DFT results

At the PBEsol level, a neutral gold-on-tin antisite defect in AuCdSn2 (space group P-3m1) (36-atom cell) shows an average outward displacement of the defect's nearest neighbors of -0.175 Å and a largest host-atom relaxation distance of 0.486 Å.

At the PBEsol level, a neutral oxygen vacancy in wurtzite BeO (space group P63mc) (36-atom cell) shows an average outward displacement of the defect's nearest neighbors of -0.046 Å and a largest host-atom relaxation distance of 0.050 Å.

At the PBEsol level, a neutral phosphorus vacancy (3-fold site) in Au2P3 (space group C2/m) (30-atom cell) shows an average outward displacement of the defect's nearest neighbors of -0.207 Å and a largest host-atom relaxation distance of 0.217 Å.

According to PBEsol, a neutral iron vacancy (next to 4 Co and 8 Cu) in Fe2Co3Cu3 (space group P4mm) (32-atom cell) has an average outward displacement of the defect's nearest neighbors of -0.027 Å and a largest host-atom relaxation distance of 0.045 Å.

At the r2SCAN+rVV10 level, a neutral Zr-on-Mo antisite in ZrMoSe4 (space group P-6m2) (24-atom cell) shows an average outward displacement of the defect's nearest neighbors of 0.088 Å and a largest host-atom relaxation distance of 0.091 Å.

According to r2SCAN, a neutral selenium vacancy (site 1 of 4) in MgZn4SSe4 (space group R3m) (30-atom cell) has an average outward displacement of the defect's nearest neighbors of -0.345 Å and a largest host-atom relaxation distance of 0.397 Å.

According to PBEsol, a neutral tin vacancy in Ru2FeSn (space group Fm-3m) (32-atom cell) has an average outward displacement of the defect's nearest neighbors of -0.169 Å and a largest host-atom relaxation distance of 0.169 Å.

According to PBEsol, a neutral aluminum vacancy (site 1 of 3) in ordered Al1.5Ga0.5O3 (space group R3) (40-atom cell) has an average outward displacement of the defect's nearest neighbors of 0.166 Å and a largest host-atom relaxation distance of 0.310 Å.

At the PBE level, a neutral phosphorus vacancy (next to 3 B and 1 Ga) in GaBP2 (space group R3m) (under +1% of biaxial strain in the (0001) plane ({111} on the underlying cubic axes), 28-atom cell) shows an average outward displacement of the defect's nearest neighbors of 0.226 Å and a largest host-atom relaxation distance of 0.605 Å.

At the PBE level, a neutral copper-on-nickel antisite defect in CoNiCu4 (space group R-3m) (24-atom cell) shows an average outward displacement of the defect's nearest neighbors of 0.028 Å and a largest host-atom relaxation distance of 0.028 Å.

According to PBE, a neutral silver vacancy in Zr2Ag (space group I4/mmm) (27-atom cell) has an average outward displacement of the defect's nearest neighbors of -0.008 Å and a largest host-atom relaxation distance of 0.078 Å.

According to PBE, a neutral Cr vacancy in Sr2CrVO6 (space group Fm-3m) (40-atom cell) has an average outward displacement of the defect's nearest neighbors of 0.185 Å and a largest host-atom relaxation distance of 0.265 Å.

At the PBE level, a neutral bismuth-on-gallium antisite defect (site 1 of 2) in LaBiGa2O6 (space group R3) (30-atom cell) shows an average outward displacement of the defect's nearest neighbors of 0.173 Å and a largest host-atom relaxation distance of 0.998 Å.

At the PBEsol level, a neutral indium vacancy in In2GaAlO6 (space group P-6m2) (30-atom cell) shows an average outward displacement of the defect's nearest neighbors of 0.257 Å and a largest host-atom relaxation distance of 0.274 Å.

According to PBE, a neutral As vacancy (next to 3 Al and 1 Ga) in CuPt-ordered GaAlAs2 (space group R3m) (64-atom cell) has an average outward displacement of the defect's nearest neighbors of -0.239 Å and a largest host-atom relaxation distance of 0.349 Å.

At the PBE level, a neutral gallium-on-aluminum antisite defect (site 1 of 3) in Ga3Al3As5Sb (space group P3m1) (36-atom cell) shows an average outward displacement of the defect's nearest neighbors of 0.013 Å and a largest host-atom relaxation distance of 0.019 Å.

At the PBE+D3(BJ) level, a neutral selenium vacancy (site 3 of 4) in ordered W0.25Mo0.75Se2 (space group P-6m2) (36-atom cell) shows an average outward displacement of the defect's nearest neighbors of -0.019 Å and a largest host-atom relaxation distance of 0.048 Å.

At the PBE+D3(BJ) level, a neutral sulfur-on-selenium antisite defect (site 1 of 5) in Zr2Sn2S3Se5 (space group P1) (24-atom cell) shows an average outward displacement of the defect's nearest neighbors of -0.019 Å and a largest host-atom relaxation distance of 0.031 Å.

According to PBEsol, a neutral silicon vacancy in CaF2-type CoSi2 (24-atom cell) has an average outward displacement of the defect's nearest neighbors of -0.015 Å and a largest host-atom relaxation distance of 0.015 Å.

At the PBEsol level, a neutral nitrogen vacancy (site 3 of 3) in GaAl2N3 (space group Cmc21) (48-atom cell) shows an average outward displacement of the defect's nearest neighbors of -0.019 Å and a largest host-atom relaxation distance of 0.114 Å.

According to PBE, a neutral silicon-on-tantalum antisite defect (site 3 of 3) in TaSiC2 (space group P3m1) (36-atom cell) has an average outward displacement of the defect's nearest neighbors of -0.170 Å and a largest host-atom relaxation distance of 0.435 Å.

According to r2SCAN, a neutral aluminum vacancy (next to 8 Al, 2 Nb and 2 W) in NbWAl6 (space group P4/mmm) (32-atom cell) has an average outward displacement of the defect's nearest neighbors of -0.054 Å and a largest host-atom relaxation distance of 0.134 Å.

According to PBE+D3(BJ), a neutral aluminum-on-sodium antisite defect in NaAlTe2 (space group Amm2) (36-atom cell) has an average outward displacement of the defect's nearest neighbors of -0.059 Å and a largest host-atom relaxation distance of 0.115 Å.

According to PBE, a neutral arsenic vacancy (site 2 of 2) in Al3PAs2 (space group P3m1) (54-atom cell) has an average outward displacement of the defect's nearest neighbors of -0.209 Å and a largest host-atom relaxation distance of 0.274 Å.